First-principles data

YGeS (I4/mmm), (100) surface, 5.6 Å film by HISS (remark: doubtful: it includes the strain energy of another functional's geometry) -> surface formation energy 1.17 J m⁻²
Pd2Zn3Al2 (C2/m), (100) surface, 8.7 Å film by HSE06 (remark: doubtful: it includes the strain energy of another functional's geometry) -> surface formation energy 1.43 J m⁻²
EuAl2Ge2 (P-3m1), (11-20) surface, 4.2 Å film by PET-OMat-S (machine-learned potential) -> surface formation energy 0.74 J m⁻²
SmTl (Pm-3m), (110) surface, 5.5 Å film by PBEsol -> surface formation energy 0.71 J m⁻²
ScInAl2N4 (C2/m), (010) surface, 7.6 Å film by HISS (remark: doubtful: it includes the strain energy of another functional's geometry) -> surface formation energy 2.75 J m⁻²
Zr3Fe2Cu (P4/mmm), (110) surface, 8.8 Å film by PET-OMat-S (machine-learned potential) -> surface formation energy 1.54 J m⁻²
double perovskite La2MnNiO6 (No. 14), (010) surface, 10.8 Å thick by r2SCAN+rVV10 -> surface formation energy 1.70 J m⁻²
NbIr3 (No. 194), (10-10) surface, 9.6 Å thick by r2SCAN -> surface formation energy 3.07 J m⁻²
ordered Mg0.5Zn0.5Te (No. 33), (010) surface, 13.3 Å thick by r2SCAN -> surface formation energy 0.30 J m⁻²
Cs2AgCuBr6 (No. 139), (100) surface, 14.8 Å thick by SOGGA (remark: doubtful: it includes the strain energy of another functional's geometry) -> surface formation energy 0.14 J m⁻²
W4Ir5Zn (No. 123), (110) surface, 7.8 Å thick by r2SCAN+SOC (remark: doubtful: it includes the strain energy of another functional's geometry) -> surface formation energy 3.42 J m⁻²
Li3As (lithium arsenide) (No. 194), (0001) surface, 7.8 Å thick by PET-MAD-S 1.6+D3(BJ) (machine-learned potential) -> surface formation energy 0.69 J m⁻²
Ca3Sn (P63/mmc), (0001) surface, 8.3 Å film by r2SCAN -> surface formation energy 0.70 J m⁻²
TaNbPd (P4/nmm), (100) surface, 8.2 Å film by HSE06 (remark: doubtful: it includes the strain energy of another functional's geometry) -> surface formation energy 2.64 J m⁻²
RhNiP (No. 189), (10-10) surface, 10.2 Å thick by optB88-vdW (remark: doubtful: it includes the strain energy of another functional's geometry) -> surface formation energy 1.64 J m⁻²
BaI2O6 (No. 15), (110) surface, 12.3 Å thick by vdW-DF-cx (remark: doubtful: it includes the strain energy of another functional's geometry) -> surface formation energy 0.46 J m⁻²
La5AgIn4 (No. 123), (110) surface, 10.4 Å thick by HSE06 (remark: doubtful: it includes the strain energy of another functional's geometry) -> surface formation energy 0.76 J m⁻²
Zn4STe3 (I-42m), (100) surface, 14.7 Å film by PBEsol -> surface formation energy 0.71 J m⁻²
Ta2NbWC4 (No. 160), (11-20) surface, 4.7 Å thick by PET-OMAD-S (machine-learned potential) -> surface formation energy 3.23 J m⁻²
PtO2 (platinum dioxide) (No. 205), (111) surface, 8.5 Å thick by WC (remark: doubtful: it includes the strain energy of another functional's geometry) -> surface formation energy 1.50 J m⁻²
OsSi2 (osmium disilicide) (No. 64), (001) surface, 10.3 Å thick by r2SCAN+rVV10 -> surface formation energy 2.47 J m⁻²
La2PdO2 (No. 139), (101) surface, 11.3 Å thick by MACE-MPA-0 (machine-learned potential) -> surface formation energy 0.54 J m⁻²
Ti2AlO5 (Cmcm), (001) surface, 19.3 Å film by PBEsol -> surface formation energy 1.56 J m⁻²
BaCaZnP2 (No. 36), (100) surface, 4.2 Å thick by optPBE-vdW (remark: doubtful: it includes the strain energy of another functional's geometry) -> surface formation energy 0.82 J m⁻²
K2NiF6 (potassium hexafluoronickelate(IV)) (No. 225), (110) surface, 5.7 Å thick by HSE06 -> surface formation energy 0.18 J m⁻²
ScSe2 (No. 12), (001) surface, 5.2 Å thick by HSE06 -> surface formation energy 0.20 J m⁻²
Co4InO8 (F-43m), (001) surface, 8.1 Å film by PBEsol -> surface formation energy 0.78 J m⁻²
InBiTe2 (No. 166), (11-20) surface, 4.5 Å thick by HSE06 (remark: doubtful: it includes the strain energy of another functional's geometry) -> surface formation energy 0.20 J m⁻²
Ba3In2Ge2 (No. 71), (100) surface, 8.9 Å thick by r2SCAN -> surface formation energy 0.69 J m⁻²
Zr6MoRh (I4/mmm), (100) surface, 9.3 Å film by r2SCAN -> surface formation energy 1.64 J m⁻²
HfZrC (No. 156), (11-20) surface, 6.5 Å thick by PBEsol -> surface formation energy 2.52 J m⁻²
ScNb2Si2 (No. 127), (100) surface, 17.1 Å thick by BEEF-vdW (remark: doubtful: it includes the strain energy of another functional's geometry) -> surface formation energy 2.65 J m⁻²